compound, space group, case, theory, remark, surface energy σ [J m⁻²]
NF3, "P2_13, cubic", (100) slab, r2SCAN+rVV10, -, 0.06
InLaS2, "R-3m, rhombohedral", (0001) slab, r2SCAN+rVV10, may be polar, 0.66
ScCuGa4, I4/mmm, (116) surface, DFT (PBEsol), -, 0.99
Gd2O3, R-3c, (01-12) surface, r2SCAN meta-GGA, -, 1.07
Ni2LiSi, "Fm-3m, cubic", "(210) slab, no spin", r2SCAN meta-GGA, -, 1.77
Al4Cu4Ba, "I4/mmm, tetragonal", (001) slab, r2SCAN meta-GGA, -, 1.02
Al5Sb4P, R3m, (11-20) surface, r2SCAN+rVV10, -, 0.72
NiCuAl3Ge, R3m, "(11-20) surface, no spin", r2SCAN meta-GGA, -, 1.42
NbZrYB6, "P6mm, hexagonal", (11-26) slab, r2SCAN meta-GGA, -, 2.70
In3LiAs2Se2, "P-4m2, tetragonal", (001) slab, r2SCAN+rVV10, may be polar, 0.91
YB2C2, "I4/mcm, tetragonal", (112) slab, r2SCAN meta-GGA, -, 1.71
BiPbTeI3, "P-4m2, tetragonal", (001) slab, r2SCAN+rVV10, -, 0.22
Sc2RbF7, "Cmmm, orthorhombic", (100) slab, r2SCAN meta-GGA, -, 0.35
Hf3TeS5, P31m, (0001) surface, r2SCAN+rVV10, -, 0.13
NbBiBaKO6, "F-43m, cubic", (311) slab, r2SCAN meta-GGA, perhaps lowered by a distortion, 0.60
BeTi3B5, "P-62m, hexagonal", (11-21) slab, r2SCAN meta-GGA, -, 3.18
SnRuMn, "Pnma, orthorhombic", (210) slab, r2SCAN meta-GGA, -, 1.29
AlNb6Ti, "R-3m, rhombohedral", (10-10) slab, DFT (PBEsol), -, 2.49
Ag8Ba, "Cmmm, orthorhombic", (010) slab, r2SCAN meta-GGA, -, 0.60
Ba2SrIr2O9, P63/mmc, (10-10) surface, r2SCAN meta-GGA, -, 0.62
TlSe-type TlS, -, (301) slab, r2SCAN+rVV10, -, 0.41
MgLi2SiO4, "I-4, tetragonal", (112) slab, r2SCAN meta-GGA, -, 1.41
Mo6V2Ti, "P-31m, trigonal", (2-1-11) slab, r2SCAN meta-GGA, -, 2.85
BeMg2Si3P6, "I-42d, tetragonal", (103) slab, r2SCAN meta-GGA, may be polar, 1.05